{"formula": "VAg3O4", "sg": "Pnma", "xc": "DFT (r2SCAN)", "formation energy [eV atom⁻¹]": -1.2}
{"formula": "Pa3Si", "sg": "Pm-3n", "xc": "DFT (r2SCAN)", "formation energy [eV atom⁻¹]": 0.0}
{"formula": "ThC", "sg": "C2/m", "lab value": "ThC (Fm-3m): formation enthalpy = -29.6 kcal/mol (298.15 K, combustion calorimetry)", "xc": "DFT (r2SCAN)", "formation energy [eV atom⁻¹]": -0.4}
{"formula": "P2O5", "sg": "C2", "lab value": "P4O10 (hexagonal, R3c): formation enthalpy = -2984 kJ/mol (298 K)", "xc": "B3LYP", "formation energy [eV atom⁻¹]": -2.0}